crystal & symmetry & case & functional & remark & result \\
\hline
Cu3Sc3SiSe8 & P-4 & -3.6% biaxial strain in the (001) plane & HSE06 & - & cell length a 5.602 Å; lattice parameter c 11.70 Å; D_calc 4.458 g/cm^3; average nearest-neighbor distance ⟨dNN⟩ 2.421 Å; shortest Cu–neighbor distance in the first coordination shell 2.446 Å; distance from Cu to its farthest first-shell neighbor 2.473 Å \\
AuPd3 & I4/mmm & - & PBEsol & - & V/N 15.1 Å^3/atom \\
Ga4SeS3Te2 & Cm & - & PBEsol & - & formation enthalpy -0.55 eV atom⁻¹ \\
Cu2NiSn2 & P-6m2 & - & PBEsol & - & bulk modulus B0 120 GPa \\
GeMn2Se4 & Cmmm & - & HSE06 & not the ground state & lowest q = 0 optical phonon frequency ν_opt (minus sign if imaginary) 71.12 1/cm \\
HgMg3S4 & P-43m & at 4 GPa & GAM & - & calculated band-gap energy 2.44 eV \\
KNa2O4V & I-42m & at 2.5 GPa & vdW-DF3-opt2 & without LO-TO splitting & highest Γ-point phonon frequency 819 1/cm \\
Ga2Hg2Se3Te & R3m & - & optB86b-vdW & - & near-Fermi-level density of states (DOS, window half-width ≈ 0.2 eV) 0.091 states/eV per atom \\